First-principles data

Within RPBE ΔSCF on r²SCAN+rVV10 geometries, a C atom (bonded to 2 H, N and C; one of 2 alike) of gaseous ethylenediamine (isolated molecule) is found to have a core-level C 1s binding energy (from the vacuum level, calibrated to one measured line) of 291.25 eV and a core-level C 1s binding-energy shift (relative to C bonded to 4 H in gaseous CH4) of 0.41 eV.
A surface C atom (bonded to 3 H, and to C of the adsorbate; 0.8 Å below the adsorbate-free surface's top heavy atom) beside reacted C2H4 (turned into C3H7 (with CH3 from the slab, on Si)) on amorphous SiO2 with 4.1 Si-CH3 per nm² (coverage 0.69 per nm²) was studied in r²SCAN ΔSCF on r²SCAN+rVV10 geometries (remark: its lab check passed, but had no case like this; one small patch, and a learned potential made the glass; other products may be lower), where its core-level C 1s binding energy (from the vacuum level of the adsorbate-free surface, calibrated to one measured line) equals 289.53 eV.
A C atom (in C6H15O3Si; bonded to 3 H and C; one of 3 alike) of reacted Si(OEt)4 (split into C6H15O3Si (on Si) and C2H5O (on Si)) on bare Si(100), with buckled dimers (p(2×2)) (coverage 0.85 per nm²) was studied in PBEsol ΔSCF on r²SCAN+rVV10 geometries (remark: its lab check passed, but had no case like this; other products may be lower), where its core-level C 1s binding energy (from the vacuum level of the adsorbate-free surface, calibrated to one measured line) equals 290.10 eV.
Within RPBE ΔSCF on r²SCAN+rVV10 geometries, a C atom (bonded to H, N and C; one of 2 alike) of intact adsorbed pyridine on O-covered Ir(111) (0.25 ML, fcc sites, 2×2) (coverage 0.98 per nm²) (remark: its lab check passed, but had no case like this; at best metastable, as a reacted form is lower) is found to have a core-level C 1s binding energy (from the Fermi level, calibrated to one measured line) of 284.85 eV.
Within HSE06 ΔSCF on r²SCAN+rVV10 geometries, a C atom (in C5H9O2; bonded to 3 H and C; one of 3 alike) of reacted tBuCOOH (split into C5H9O2 (on Hf) and H (on O)) on amorphous HfO2 with 6.7 OH groups/nm² (coverage 0.84 per nm²) (remark: its lab check passed, but had no case like this; one small patch, and a learned potential made the glass; other products may be lower) is found to have a core-level C 1s binding energy (from the vacuum level of the adsorbate-free surface, calibrated to one measured line) of 289.98 eV.
A C atom (bonded to 3 C) of intact adsorbed benzaldehyde on fully oxygen-covered TiN(111), with the O adatoms extending the N sublattice and a third of them carrying H (coverage 1.08 per nm²) was studied in RPBE ΔSCF on r²SCAN+rVV10 geometries (remark: its lab check passed, but had no case like this; an idealized termination; a bond of the surface opens), where its core-level C 1s binding energy (from the Fermi level, calibrated to one measured line) equals 284.70 eV.
Within HSE06 ΔSCF on r²SCAN+rVV10 geometries, a C atom (bonded to 3 H and Si; one of 3 alike) of intact adsorbed SiMe3(NMe2) on amorphous Al2O3 with 7.2 OH per nm² (coverage 0.90 per nm²) (remark: its lab check passed, but had no case like this; one small patch, and a learned potential made the glass; the surface is metastable, as it has a lower form) is found to have a core-level C 1s binding energy (from the vacuum level of the adsorbate-free surface, calibrated to one measured line) of 289.75 eV.
A C atom (bonded to 2 H and 2 C; one of 2 alike) of intact adsorbed tricarbonyl(1,3-cyclohexadiene)ruthenium on clean (111) surface of copper (coverage 1.14 per nm²) was studied in r²SCAN ΔSCF on r²SCAN+rVV10 geometries (remark: its lab check passed, but had no case like this; at best metastable, as a reacted form is lower; the hole is probably overscreened in this small cell; a charge-transfer final state, so the main line may lie higher), where its core-level C 1s binding energy (from the Fermi level, calibrated to one measured line) equals 285.31 eV.
A C atom (bonded to 2 H, C and In; one of 2 alike) of gaseous (bis(trimethylsilyl)amido)diethylindium (InEt2(hmds)) (isolated molecule) was studied in HSE06 ΔSCF on r²SCAN+rVV10 geometries (remark: its lab check passed, but lacked some of these elements), where its core-level C 1s binding energy (from the vacuum level, calibrated to one measured line) equals 289.50 eV and its core-level C 1s binding-energy shift (relative to C bonded to 4 H in gaseous CH4) equals -1.34 eV.
Within HSE06 ΔSCF on r²SCAN+rVV10 geometries, a C atom (in C5H3F6O2; bonded to 2 C and O) of reacted hexafluoroacetylacetone (enol) (turned into C5H3F6O2 (with H from the slab, on Si)) on (2×1)-reconstructed Si0.5Ge0.5(100) with each dimer atom capped by a single H (coverage 0.82 per nm²) (remark: its lab check passed, but had no case like this; one random arrangement of the alloy; other products may be lower) is found to have a core-level C 1s binding energy (from the vacuum level of the adsorbate-free surface, calibrated to one measured line) of 291.72 eV.
Within r²SCAN ΔSCF on r²SCAN+rVV10 geometries, a C atom (bonded to 3 H and C; 2.5 Å above the adsorbate-free surface's top heavy atom; one of 2 alike) of intact adsorbed AlEt3 on p(2×1)-O/Mo(110) (0.5 ML, threefold hollow) (coverage 0.89 per nm²) (remark: its lab check passed, but had no case like this; at best metastable, as a reacted form is lower) is found to have a core-level C 1s binding energy (from the Fermi level, calibrated to one measured line) of 284.22 eV.
Within PBEsol ΔSCF on r²SCAN+rVV10 geometries, a C atom (bonded to 2 H, N and C; one of 3 alike) of intact adsorbed Hf(NEtMe)4 on bare m-ZrO2(-111) surface (coverage 0.75 per nm²) (remark: its lab check passed, but had no case like this) is found to have a core-level C 1s binding energy (from the vacuum level of the adsorbate-free surface, calibrated to one measured line) of 290.41 eV.
Within r²SCAN ΔSCF on r²SCAN+rVV10 geometries, a C atom (in C6H13S; bonded to 2 H and 2 C; C-C 1.52 to 1.53 Å) of reacted HexSH (split into C6H13S (on W) and H (on W)) on clean (110) surface of tungsten (coverage 0.88 per nm²) (remark: its lab check passed, but had no case like this; other products may be lower) is found to have a core-level C 1s binding energy (from the Fermi level, calibrated to one measured line) of 285.17 eV.
Within r²SCAN ΔSCF on r²SCAN+rVV10 geometries, a C atom (bonded to 3 H and C; one of 3 alike) of intact adsorbed tBuNH2 on bare CoSi2(111) slab whose topmost trilayer is Si–Co–Si (coverage 0.91 per nm²) (remark: its lab check passed, but had no case like this; the hole is probably overscreened in this small cell) is found to have a core-level C 1s binding energy (from the Fermi level, calibrated to one measured line) of 284.97 eV.
A C atom (bonded to 3 H and C) of intact adsorbed EtSH on bare cubic TaN(100), distorted (coverage 0.65 per nm²) was studied in RPBE ΔSCF on r²SCAN+rVV10 geometries (remark: its lab check passed, but had no case like this; the thin slab distorts; the surface is metastable, as it has a lower form; the slab is probably too thin, so it may be 0.4 eV off; a charge-transfer final state, so the main line may lie higher), where its core-level C 1s binding energy (from the Fermi level, calibrated to one measured line) equals 286.51 eV.
A C atom (bonded to H and 2 C, and to N of the surface) of intact adsorbed RuCp2 on bare β-Si3N4(0001) (coverage 0.67 per nm²) was studied in r²SCAN ΔSCF on r²SCAN+rVV10 geometries (remark: its lab check passed, but had no case like this; the surface is metastable, as it has a lower form; partly dissociated, with a bond stretched by over 18%), where its core-level C 1s binding energy (from the vacuum level of the adsorbate-free surface, calibrated to one measured line) equals 291.51 eV.